1. CaScSb2 (I4/mmm), +2.4% biaxial strain in the (001) plane: r²SCAN (remark: doubtful) energy difference ΔE with respect to the unstrained lattice 8.899 meV atom⁻¹
2. C14H12N2Se4 (P-1): r2SCAN+D3(BJ) density 2.502 g/cm3, mean NN distance 1.214 Å, lattice parameter along the a axis 3.148 Å, unit-cell edge length b 9.327 Å, unit-cell edge length c 12.67 Å, first-shell ⟨d⟩ at the Se site 1.876 Å
3. X2-Sc<sub>2</sub>SiO<sub>5</sub>, +0.75% biaxial strain parallel to (001): r²SCAN computed smallest direct gap 4.985 eV
4. HfZrCu2Ga2 (P-6m2): BEEF-vdW atomic volume 16.7 Å³ per atom
5. NbV<sub>2</sub>P (Cmcm, no. 63), -3% biaxial strain parallel to (001): GGA-PBEsol computed band gap 0.00 eV
6. Cr<sub>2</sub>Al (P-3m1, no. 164), spin-parallel state: WC highest spin magnetic moment among all atomic sites 0.000 Bohr magnetons [measured: Cr2Al (β, I4/mmm): ordered moment = 0.92 μB (for Cr, low-temperature limit)]
7. AcLaTl2Te3Se (P1): GGA-PBEsol ΔH<sub>f</sub> -1.15 eV/atom
8. La<sub>4</sub>SnSiGe<sub>4</sub> (P4/m, no. 83): r²SCAN (remark: doubtful) electronic DOS in a window of about ±0.2 eV centered on the Fermi energy 0.426 states/eV per atom
9. Ta4Co7Ag (R-3m), -2% uniaxial strain along [1-100]: EAM (force field) energy difference ΔE with respect to the unstrained lattice 3.010 meV atom⁻¹, σ<sub>uniaxial</sub> (tensile > 0) -3.525 GPa
10. Y2Ta2Rh3 (R-3m): MACE-MPA-0 (machine-learned potential) polycrystalline shear modulus in the Voigt-Reuss-Hill approximation 32.67 GPa, Young's modulus (Voigt–Reuss–Hill average) 85.22 GPa, elastic stiffness c11 173.3 GPa, elastic stiffness c12 98.86 GPa, elastic stiffness c13 49.89 GPa, elastic stiffness c33 56.76 GPa
11. Nb5CoSi2 (P-4m2): GGA-PBEsol electronic DOS in a window of about ±0.2 eV centered on the Fermi energy 0.694 states/eV per atom, polycrystalline shear modulus in the Voigt-Reuss-Hill approximation 83.50 GPa, Young's modulus (Voigt–Reuss–Hill average) 220.0 GPa, elastic stiffness c11 339.2 GPa, elastic stiffness c12 130.5 GPa, elastic stiffness c13 117.0 GPa
12. Mg3PbH2 (Cmcm): r²SCAN density 4.873 g/cm3, mean NN distance 2.154 Å, lattice parameter along the a axis 8.029 Å, unit-cell edge length b 10.27 Å, unit-cell edge length c 4.664 Å, first-shell ⟨d⟩ at the Mg site 1.998 Å
13. Ag2MnSeO6 (R3), on the lattice of Ag2MnTeO6: PBE0-1/3 magnetic moment per atom 0.30 μB/atom
14. RuCoNi<sub>2</sub>Si<sub>8</sub> (R-3m, no. 166), under an applied pressure of 3 GPa: PET-MAD-S 1.6 (machine-learned potential) atomic volume 13.1 Å³ per atom
15. MgCdZnSnS<sub>4</sub> (I-4, no. 82): PET-OMAD-S (machine-learned potential) ΔH<sub>f</sub> -0.72 eV/atom
16. orthorhombic LaTiO<sub>3</sub> (Pnma, no. 62), +1.6% uniaxial deformation along [001]: r²SCAN electronic DOS in a window of about ±0.4 eV centered on the Fermi energy 0.487 states/eV per atom, energy difference ΔE with respect to the unstrained lattice 1.632 meV atom⁻¹, σ<sub>uniaxial</sub> (tensile > 0) 2.820 GPa
17. TiIrCoAl (F-43m, no. 216): GGA-PBEsol electronic DOS in a window of about ±0.2 eV centered on the Fermi energy 0.390 states/eV per atom, ⟨v<sub>F</sub>⟩ 3.336 10⁵ m/s, degree of spin polarisation around E<sub>F</sub> 69.64 %, polycrystalline shear modulus in the Voigt-Reuss-Hill approximation 96.81 GPa, Young's modulus (Voigt–Reuss–Hill average) 253.2 GPa, elastic stiffness c11 304.1 GPa
18. Cs<sub>4</sub>Au<sub>2</sub>AsP (Amm2, no. 38), uniaxial strain ∥ [100]: -2.4%, transverse dimensions constant: HSE computed band gap 1.40 eV
19. MgGeAl2In2Se8 (Cm), on the lattice of MgGeAl2In2S8: GGA-PBEsol electronic DOS in a window of about ±0.4 eV centered on the Fermi energy 0.131 states/eV per atom
20. Cd<sub>4</sub>OS<sub>3</sub> (Pmn2<sub>1</sub>, no. 31): SevenNet-l3i5 (machine-learned potential) ΔH<sub>f</sub> -0.72 eV/atom
21. Pd<sub>4</sub>Ni (R-3m, no. 166), opposite spins on successive (0001) layers: r²SCAN density 11.24 g/cm3, mean NN distance 2.641 Å
22. BaMg3Ge8O20 (Pm): GGA-PBEsol CBM effective mass 0.29 m_e
23. Mg<sub>4</sub>CdSnS<sub>6</sub> (P2/m, no. 10): BLYP atomic volume 20.5 Å³ per atom
24. ErP (Fm-3m), +3.6% biaxial strain in the (110) plane: r²SCAN (remark: not the ground state) magnetic moment per atom 1.48 μB/atom
25. HfTaW<sub>6</sub>S<sub>12</sub>Se<sub>4</sub> (Imm2, no. 44), under an applied pressure of 2 GPa: r²SCAN computed band gap 0.00 eV
26. C7H4BrNS (P21): rVV10 min. optical phonon freq. at Γ (imag. as negative) 33.05 cm-1
27. LiTaO<sub>3</sub> (Pnma, no. 62), under an applied pressure of 3 GPa: SG4 CBM effective mass 0.99 m_e
28. CdAlNO (Pmc21): MACE-MPA-0 (machine-learned potential) atomic volume 13.1 Å³ per atom
29. LaCu2Ga (P63/mmc): AM05 electronic DOS in a window of about ±0.2 eV centered on the Fermi energy 0.812 states/eV per atom
30. Nb<sub>3</sub>Ru<sub>4</sub>In (R-3m, no. 166), +0.75% biaxial strain parallel to (0001): MACE-MPA-0 (machine-learned potential) atomic volume 16.3 Å³ per atom
31. Rh2Cu4Al (C2/m): r²SCAN (remark: doubtful: it includes the strain energy of another functional's geometry) ΔH<sub>f</sub> -0.23 eV/atom
32. Zr2PtNiGe2 (R3m): r²SCAN Θ<sub>D</sub> (elastic) 364.4 K